{"formula": "orthorhombic PbVO₃Cl", "sg": "Pnma, orthorhombic", "xc": "r²SCAN+rVV10 and r²SCAN", "band center of the strongest IR absorption [cm^-1]": 313, "maximum IR mode intensity [km/mol]": 2039, "infrared intensity sum [km/mol]": 5483, "frequency of the highest polar LO mode [cm^-1]": 1012}
{"formula": "KAlH4P4O14", "sg": "P-1", "xc": "r²SCAN+rVV10 and r²SCAN", "band center of the strongest IR absorption [cm^-1]": 2701, "maximum IR mode intensity [km/mol]": 7577, "infrared intensity sum [km/mol]": 28979, "frequency of the highest polar LO mode [cm^-1]": 3038}
{"formula": "monoclinic BaMnAlF₇", "sg": "C2/c, monoclinic", "xc": "r²SCAN+U and HSE06", "band center of the strongest IR absorption [cm^-1]": 581, "maximum IR mode intensity [km/mol]": 397, "infrared intensity sum [km/mol]": 2785, "frequency of the highest polar LO mode [cm^-1]": 691}
{"formula": "Ba4Zr3S10", "sg": "I4/mmm", "xc": "r²SCAN+rVV10 and r²SCAN", "band center of the strongest IR absorption [cm^-1]": 348, "maximum IR mode intensity [km/mol]": 3366, "infrared intensity sum [km/mol]": 18735, "frequency of the highest polar LO mode [cm^-1]": 432}
{"formula": "CaFe2O4-type BaGd₂O₄", "xc": "DFT-PBEsol", "band center of the strongest IR absorption [cm^-1]": 228, "maximum IR mode intensity [km/mol]": 2060, "infrared intensity sum [km/mol]": 6001, "frequency of the highest polar LO mode [cm^-1]": 558}
{"formula": "BeSnP2", "sg": "I-42d", "xc": "DFT-r2SCAN", "band center of the strongest IR absorption [cm^-1]": 538, "maximum IR mode intensity [km/mol]": 504, "infrared intensity sum [km/mol]": 1295, "frequency of the highest polar LO mode [cm^-1]": 590}
{"formula": "YSc(AsO4)2", "sg": "I-4m2", "xc": "DFT-r2SCAN", "band center of the strongest IR absorption [cm^-1]": 775, "maximum IR mode intensity [km/mol]": 2888, "infrared intensity sum [km/mol]": 9164, "frequency of the highest polar LO mode [cm^-1]": 956}
{"formula": "Sr(OH)Cl·4H2O", "sg": "P-1", "xc": "r²SCAN+rVV10 and r²SCAN", "band center of the strongest IR absorption [cm^-1]": 2650, "maximum IR mode intensity [km/mol]": 5014, "infrared intensity sum [km/mol]": 17268, "frequency of the highest polar LO mode [cm^-1]": 3717}
{"formula": "orthorhombic BaYAgSeS₂", "sg": "Cmcm, orthorhombic", "xc": "r²SCAN+rVV10 and r²SCAN", "band center of the strongest IR absorption [cm^-1]": 157, "maximum IR mode intensity [km/mol]": 775, "infrared intensity sum [km/mol]": 1975, "frequency of the highest polar LO mode [cm^-1]": 284}
{"formula": "orthorhombic Sr₂LaCu₂GaO₇", "sg": "Ima2, orthorhombic", "xc": "r²SCAN and HSE06", "band center of the strongest IR absorption [cm^-1]": 327, "maximum IR mode intensity [km/mol]": 1082, "infrared intensity sum [km/mol]": 8370, "frequency of the highest polar LO mode [cm^-1]": 720}
{"formula": "monoclinic LaP₂", "sg": "Cc, monoclinic", "xc": "DFT-r2SCAN", "band center of the strongest IR absorption [cm^-1]": 160, "maximum IR mode intensity [km/mol]": 100, "infrared intensity sum [km/mol]": 1416, "frequency of the highest polar LO mode [cm^-1]": 445}
{"formula": "hexagonal Ba₄OCl₆", "sg": "P6₃mc, hexagonal", "xc": "r²SCAN+rVV10 and r²SCAN", "band center of the strongest IR absorption [cm^-1]": 339, "maximum IR mode intensity [km/mol]": 740, "infrared intensity sum [km/mol]": 2588, "frequency of the highest polar LO mode [cm^-1]": 374}